{"compound": "hexagonal Ni5Mn", "space_group": "P-62m", "method": "r2SCAN meta-GGA", "transverse speed of sound in a polycrystal [km/s]": 3.005, "elastic Debye temperature [K]": 450.6}
{"compound": "La2RhPt3Sn4", "space_group": "P-4m2", "method": "PET-OMAD-S (machine-learned potential)", "volume [Å³/atom]": 21.9}
{"compound": "trigonal ZnCd2Mg3Te6", "space_group": "P3m1", "method": "DFT (PBEsol)", "elastic Debye temperature [K]": 173.2}
{"compound": "rhombohedral Mn2Ag2NiO6", "space_group": "R3", "system": "at 6 GPa", "method": "SCAN0", "net magnetic moment [μB/atom]": 0.18}
{"compound": "hexagonal Cu3Cr2Ge", "space_group": "P63/mmc", "method": "OFR2", "remark": "not the ground state", "net magnetic moment [μB/atom]": 1.27}
{"compound": "hexagonal InCu2AgPd2", "space_group": "P-6m2", "method": "HSE06 hybrid DFT", "density of states within about 0.2 eV of the Fermi level [states/eV per atom]": 0.246}
{"compound": "tetragonal CuCaAsF", "space_group": "P4/nmm", "system": "+1% uniaxial strain along [100]", "method": "DFT (PBEsol)", "density of states within about 0.2 eV of the Fermi level [states/eV per atom]": 0.426, "energy relative to the unstrained cell [meV/atom]": 0.560, "uniaxial stress, positive in tension [GPa]": 0.429}
{"compound": "trigonal TiV2Si2C5", "space_group": "P3m1", "system": "-0.5% biaxial strain in the (0001) plane", "method": "DFT-LDA", "remark": "doubtful: the average over energy may be far from the value at the Fermi level itself, and can even change the other way", "density of states within about 0.2 eV of the Fermi level [states/eV per atom]": 0.466}
{"compound": "BeCuGaSe3", "space_group": "Cc", "method": "HSE06 hybrid DFT", "formation energy [eV/atom]": -0.71}
{"compound": "trigonal Al3SbAs2", "space_group": "P-3m1", "method": "r2SCAN meta-GGA", "volume [Å³/atom]": 19.9}
{"compound": "rhombohedral CH6F6N3As", "space_group": "R-3m", "system": "at 6 GPa", "method": "r2SCAN+D3(BJ)", "lattice constant a [Å]": 8.010, "lattice constant c [Å]": 14.44, "density [g/cm³]": 3.092, "change in volume [%]": -16.42}
{"compound": "V11Mo", "space_group": "Immm", "method": "PET-MAD-S 1.6 (machine-learned potential)", "volume [Å³/atom]": 13.7}
{"compound": "CuAgAl2Te4", "space_group": "Ama2", "method": "DFT-LDA", "computed band gap [eV]": 0.00}
{"compound": "RuCuF6", "space_group": "P-31c", "system": "on the lattice of RuAgF6", "method": "r2SCANh", "net magnetic moment [μB/atom]": 0.38}
{"compound": "trigonal Hg2YbP2", "space_group": "P-3m1", "method": "DFT (PBEsol)", "bulk modulus [GPa]": 67}
{"compound": "tetragonal GaInCu2S4", "space_group": "I-42m", "method": "DFT (PBEsol)", "computed smallest direct gap [eV]": 0.218}
{"compound": "orthorhombic Al4Ga4P5As3", "space_group": "Pmm2", "method": "sX-LDA", "computed band gap [eV]": 1.74}
{"compound": "orthorhombic HgZn2MgSe4", "space_group": "Aem2", "method": "r2SCAN meta-GGA", "computed band gap [eV]": 1.34}
{"compound": "tetragonal CuPdV3", "space_group": "I4mm", "system": "-3% biaxial strain in the (001) plane", "method": "PET-OMat-S (machine-learned potential)", "volume [Å³/atom]": 13.2}
{"compound": "orthorhombic SnGeSe2", "space_group": "Pmn21", "system": "+1% uniaxial strain along [100], other dimensions held", "method": "r2SCAN+rVV10", "mean distance to the nearest neighbour [Å]": 2.654, "shortest distance from Sn to its first shell of neighbours [Å]": 2.758, "longest distance from Sn to its first shell of neighbours [Å]": 2.759}
{"compound": "monoclinic InSH", "space_group": "Pm", "method": "HSE06+D3", "mean electron effective mass [m_e]": 0.32}
{"compound": "TiNb2Ru4Al", "space_group": "R3m", "system": "R3m order with 50% unlike pairs", "method": "r2SCAN+SOC", "density of states within about 0.4 eV of the Fermi level [states/eV per atom]": 0.485}
{"compound": "orthorhombic InNiRhMn", "space_group": "Pmmm", "method": "r2SCAN meta-GGA", "remark": "without LO-TO splitting", "highest zone-center phonon frequency [cm-1]": 242}
{"compound": "rhombohedral In2Ga2BaO7", "space_group": "R32", "method": "vdW-DF-cx", "mean electron effective mass [m_e]": 0.44}